Simulation summary

Ba2Au6GaGe (space group Immm) by r²SCAN -> electric field gradient Vzz at Ba -0.78 ×10²¹ V/m², Ba quadrupolar asymmetry parameter ηQ 0.37, magnitude of the Ba quadrupole coupling constant 4.45 MHz, highest pure quadrupole resonance frequency of barium 2.28 MHz, electric field gradient Vzz at Ga -3.89 ×10²¹ V/m², Ga quadrupolar asymmetry parameter ηQ 0.40
V2GaN MAX phase by r²SCAN -> volume 12 Å3/atom
Ba2ZnIn (space group No. 123) by r²SCAN -> ε2 at 0.5 eV excluding the intraband (Drude) term 99, ε2 at 0.75 eV excluding the intraband (Drude) term 34, ε2 at 1 eV excluding the intraband (Drude) term 24, ε2 at 1.25 eV excluding the intraband (Drude) term 21, ε2 at 1.5 eV excluding the intraband (Drude) term 15, ε2 at 2 eV excluding the intraband (Drude) term 14
Pt6Cu5Si (space group No. 65) by r²SCAN -> calculated Eg (with SOC) 0.00 eV